AlNb9Ti3Sb3 in R3, rhombohedral | r2SCAN | logarithmic mean energy of the phonons that couple in r2SCAN 16.6 meV | London penetration depth without defects in r2SCAN 127 nm | coherence length without defects in r2SCAN 6 nm | spread of the superconducting gap over the Fermi surface in r2SCAN 21 % | product of λ and the phonons' mean square energy in r2SCAN 441 meV²
Tc2Sc in Fd-3m, cubic | r2SCAN | logarithmic mean energy of the phonons that couple in r2SCAN 13.9 meV | London penetration depth without defects in r2SCAN 52 nm | coherence length without defects in r2SCAN 19 nm | spread of the superconducting gap over the Fermi surface in r2SCAN 49 % | product of λ and the phonons' mean square energy in r2SCAN 345 meV² | thermodynamic critical field at 0 K 237 mT
Y2NbRu2 in Fdd2 | r2SCAN | logarithmic mean energy of the phonons that couple in r2SCAN 10.9 meV | London penetration depth without defects in r2SCAN 116 nm | coherence length without defects 25 nm | spread of the superconducting gap over the Fermi surface in r2SCAN 30 % | product of λ and the phonons' mean square energy in r2SCAN 157 meV²
Tc3MoSc2 in P6_3/mmc, hexagonal | r2SCAN | logarithmic mean energy of the phonons that couple in r2SCAN 14.9 meV | London penetration depth without defects in r2SCAN 59 nm | coherence length without defects 74 nm | spread of the superconducting gap over the Fermi surface in r2SCAN 69 % | product of λ and the phonons' mean square energy in r2SCAN 224 meV²
Pb3TmPr4Ge in Cmc2_1, orthorhombic | r2SCAN | logarithmic mean energy of the phonons that couple in r2SCAN 8.3 meV | London penetration depth without defects in r2SCAN 111 nm | coherence length without defects in r2SCAN 2143 nm | product of λ and the phonons' mean square energy 45 meV²
Zr3Mg in Pm-3m, cubic | r2SCAN | logarithmic mean energy of the phonons that couple in r2SCAN 13.6 meV | London penetration depth without defects in r2SCAN 95 nm | coherence length without defects in r2SCAN 125 nm | spread of the superconducting gap over the Fermi surface in r2SCAN 53 % | product of λ and the phonons' mean square energy in r2SCAN 135 meV²
TiNbC2 in P4/mmm | r2SCAN | logarithmic mean energy of the phonons that couple in r2SCAN 36.4 meV | London penetration depth without defects in r2SCAN 41 nm | coherence length without defects in r2SCAN 128 nm | spread of the superconducting gap over the Fermi surface in r2SCAN 69 % | product of λ and the phonons' mean square energy in r2SCAN 1288 meV² | depairing current density without defects 48 MA/cm²
AgPt2Ba2 in Immm, orthorhombic | r2SCAN | logarithmic mean energy of the phonons that couple in r2SCAN 7.1 meV | product of λ and the phonons' mean square energy 20 meV²
SnNb4 in Cmmm, orthorhombic | r2SCAN | logarithmic mean energy of the phonons that couple in r2SCAN 12.7 meV | London penetration depth without defects in r2SCAN 106 nm | coherence length without defects 11 nm | spread of the superconducting gap over the Fermi surface in r2SCAN 58 % | product of λ and the phonons' mean square energy in r2SCAN 304 meV²
MoZrGeC in P-6m2, hexagonal | r2SCAN | logarithmic mean energy of the phonons that couple in r2SCAN 19.7 meV | London penetration depth without defects in r2SCAN 64 nm | coherence length without defects in r2SCAN 172 nm | spread of the superconducting gap over the Fermi surface in r2SCAN 67 % | product of λ and the phonons' mean square energy in r2SCAN 518 meV²
CaMo6S8 in R-3 | r2SCAN | logarithmic mean energy of the phonons that couple in r2SCAN 14.4 meV | London penetration depth without defects in r2SCAN 212 nm | coherence length without defects in r2SCAN 2 nm | spread of the superconducting gap over the Fermi surface in r2SCAN 29 % | product of λ and the phonons' mean square energy in r2SCAN 653 meV²
Na4B5C5 in Cm, monoclinic | r2SCAN | logarithmic mean energy of the phonons that couple in r2SCAN 51.5 meV | London penetration depth without defects in r2SCAN 78 nm | coherence length without defects in r2SCAN 6 nm | spread of the superconducting gap over the Fermi surface in r2SCAN 177 % | product of λ and the phonons' mean square energy in r2SCAN 5273 meV²
Nb2Ge in Cmce, orthorhombic | r2SCAN | logarithmic mean energy of the phonons that couple in r2SCAN 12.6 meV | London penetration depth without defects in r2SCAN 66 nm | coherence length without defects in r2SCAN 59 nm | spread of the superconducting gap over the Fermi surface in r2SCAN 89 % | product of λ and the phonons' mean square energy in r2SCAN 221 meV²
PtScSi in Pnma, orthorhombic | r2SCAN | logarithmic mean energy of the phonons that couple in r2SCAN 16.3 meV | London penetration depth without defects in r2SCAN 60 nm | coherence length without defects in r2SCAN 1874 nm | product of λ and the phonons' mean square energy in r2SCAN 181 meV²
Tc4ZrGe3 in Im-3m, cubic | r2SCAN | logarithmic mean energy of the phonons that couple in r2SCAN 16.2 meV | London penetration depth without defects 45 nm | coherence length without defects in r2SCAN 506 nm | spread of the superconducting gap over the Fermi surface in r2SCAN 60 % | product of λ and the phonons' mean square energy in r2SCAN 150 meV²
Zr6NbN7 in R-3 | r2SCAN | logarithmic mean energy of the phonons that couple in r2SCAN 23.3 meV | London penetration depth without defects in r2SCAN 44 nm | coherence length without defects in r2SCAN 30 nm | spread of the superconducting gap over the Fermi surface in r2SCAN 34 % | product of λ and the phonons' mean square energy in r2SCAN 1169 meV²
Zr3HfN4 in Pm-3m, cubic | r2SCAN | logarithmic mean energy of the phonons that couple in r2SCAN 27.9 meV | London penetration depth without defects 30 nm | coherence length without defects in r2SCAN 58 nm | spread of the superconducting gap over the Fermi surface in r2SCAN 46 % | product of λ and the phonons' mean square energy in r2SCAN 1207 meV²
Sc3SeS2 in P-3m1, trigonal | r2SCAN | logarithmic mean energy of the phonons that couple in r2SCAN 15.3 meV | London penetration depth without defects in r2SCAN 54 nm | coherence length without defects in r2SCAN 59 nm | spread of the superconducting gap over the Fermi surface in r2SCAN 49 % | product of λ and the phonons' mean square energy in r2SCAN 279 meV²
TcMo2 in P-3m1, trigonal | r2SCAN | logarithmic mean energy of the phonons that couple in r2SCAN 16.0 meV | London penetration depth without defects in r2SCAN 41 nm | coherence length without defects in r2SCAN 11 nm | spread of the superconducting gap over the Fermi surface in r2SCAN 30 % | product of λ and the phonons' mean square energy in r2SCAN 510 meV²
Ti7NbN8 in Fm-3m | r2SCAN | logarithmic mean energy of the phonons that couple in r2SCAN 28.1 meV | London penetration depth without defects in r2SCAN 40 nm | coherence length without defects in r2SCAN 23 nm | spread of the superconducting gap over the Fermi surface in r2SCAN 37 % | product of λ and the phonons' mean square energy in r2SCAN 1304 meV²
half-Heusler SnPtSc | r2SCAN | logarithmic mean energy of the phonons that couple in r2SCAN 14.6 meV | London penetration depth without defects in r2SCAN 54 nm | coherence length without defects in r2SCAN 888 nm | product of λ and the phonons' mean square energy in r2SCAN 136 meV²
TlHf2C MAX phase | r2SCAN | logarithmic mean energy of the phonons that couple in r2SCAN 18.1 meV | product of λ and the phonons' mean square energy in r2SCAN 167 meV²
ScTbSe2 in R-3m, rhombohedral | r2SCAN | logarithmic mean energy of the phonons that couple in r2SCAN 10.6 meV | London penetration depth without defects 54 nm | coherence length without defects in r2SCAN 76 nm | spread of the superconducting gap over the Fermi surface in r2SCAN 53 % | product of λ and the phonons' mean square energy in r2SCAN 150 meV²
CuLaSi3 in I4mm, tetragonal | r2SCAN | logarithmic mean energy of the phonons that couple in r2SCAN 17.1 meV | London penetration depth without defects in r2SCAN 45 nm | coherence length without defects in r2SCAN 139 nm | spread of the superconducting gap over the Fermi surface in r2SCAN 43 % | product of λ and the phonons' mean square energy in r2SCAN 357 meV²
Hf3TiNbN5 in Cm | r2SCAN | logarithmic mean energy of the phonons that couple in r2SCAN 19.9 meV | London penetration depth without defects in r2SCAN 46 nm | coherence length without defects in r2SCAN 53 nm | spread of the superconducting gap over the Fermi surface in r2SCAN 57 % | product of λ and the phonons' mean square energy in r2SCAN 793 meV²
GaNb6As in Pm-3, cubic | r2SCAN | logarithmic mean energy of the phonons that couple in r2SCAN 17.2 meV | London penetration depth without defects in r2SCAN 85 nm | coherence length without defects in r2SCAN 5 nm | spread of the superconducting gap over the Fermi surface in r2SCAN 33 % | product of λ and the phonons' mean square energy in r2SCAN 573 meV² | thermodynamic critical field at 0 K 570 mT
Nb2Ti3CN4 in R-3m, rhombohedral | r2SCAN | logarithmic mean energy of the phonons that couple in r2SCAN 25.0 meV | London penetration depth without defects 43 nm | coherence length without defects in r2SCAN 20 nm | spread of the superconducting gap over the Fermi surface in r2SCAN 31 % | product of λ and the phonons' mean square energy in r2SCAN 1246 meV²
TiNb6Al in R-3m | r2SCAN | logarithmic mean energy of the phonons that couple in r2SCAN 15.0 meV | London penetration depth without defects in r2SCAN 55 nm | coherence length without defects in r2SCAN 22 nm | spread of the superconducting gap over the Fermi surface in r2SCAN 35 % | product of λ and the phonons' mean square energy in r2SCAN 316 meV² | depairing current density without defects 150 MA/cm²
MoScBC in Cmcm, orthorhombic | r2SCAN | logarithmic mean energy of the phonons that couple in r2SCAN 32.2 meV | product of λ and the phonons' mean square energy in r2SCAN 505 meV²
Mo2NbTi3C6 in C2/m, monoclinic | r2SCAN | logarithmic mean energy of the phonons that couple in r2SCAN 26.9 meV | London penetration depth without defects in r2SCAN 61 nm | coherence length without defects in r2SCAN 24 nm | spread of the superconducting gap over the Fermi surface in r2SCAN 33 % | product of λ and the phonons' mean square energy in r2SCAN 1409 meV² | depairing current density without defects 110 MA/cm²
In11S16 in R-3m | r2SCAN | logarithmic mean energy of the phonons that couple in r2SCAN 13.8 meV | London penetration depth without defects in r2SCAN 123 nm | coherence length without defects in r2SCAN 556 nm | spread of the superconducting gap over the Fermi surface in r2SCAN 61 % | product of λ and the phonons' mean square energy in r2SCAN 217 meV²
Al2Zr4C5 in P-3m1, trigonal | r2SCAN | logarithmic mean energy of the phonons that couple in r2SCAN 28.8 meV | London penetration depth without defects in r2SCAN 80 nm | coherence length without defects in r2SCAN 15 nm | spread of the superconducting gap over the Fermi surface in r2SCAN 24 % | product of λ and the phonons' mean square energy in r2SCAN 1611 meV²